Computed values

PBEsol on HSE06 geometries predicts that the point defect Pd_Ga in GaP (gallium phosphide) (charge 0, spin 3/2, about Td symmetry, nucleus: Pd with 4 P at 2.36 Å, part of the defect and with the most spin) (remark: transition-metal guests' couplings missed their lab check; the ground state is unsure; the orbital term is left out, and may be large) has an axial ¹⁰⁵Pd hyperfine coupling b (A∥ = a + 2b) of 0.00 MHz.